compound; symmetry; case; method; theoretical band gap [eV]
lithium mercury nitride (Li4HgN2); R-3m; -; DFT-HSE06; 1.2
ScInY2N4; C2/m; -; DFT-HSE06; 2.0
AgGaCl3Br; P1; +1% uniaxial strain along [100]; DFT-HSE06; 4.7
CaSnBr4; C2/m; -; HSEsol; 3.2
hafnium rhodium copper silicide (HfRhCuSi2); F222; -; r2SCAN-L; 0.0
Zn2SSe; Pmc21; -; DFT-HSE06; 2.9
barium gold phosphide (BaAu2P4); Fddd; -; N12; 0.2
ordered AgAlTe0.5Se1.5; C2; -; GW (G0W0 from r2SCAN); 2.4
Y2CN2O2; P-3m1; -; DFT-r2SCAN; 4.4
NaSr2NSe; P4/mmm; -; CAM-B3LYP; 3.7
lanthanum iron aluminum carbide (La2Fe2Al2C); C2/m; -; DFT (LDA); 0.0
ordered Hf0.75Zr0.25; Pmm2; -; DFT-r2SCAN; 0.0
In3GaP2As2; Amm2; +2.25% shear strain between [100] and [010]; RS-DDH; 0.6
RhCu2; Fd-3m; -; AM05; 0.0
PtNi5; P4/mmm; -; BLYP+SOC; 0.0
intermetallic Hf8Rh2AgAu; I4/mmm; -3% biaxial strain in the (110) plane; DFT (LDA); 0.0